Simulation summary

Crystal  Symmetry  Functional  Remark  Highest phonon wavenumber at q = 0 (without LO–TO splitting) [cm-1]
Al₂GaN₃  P3m1  GGA-PBEsol  without LO-TO splitting  773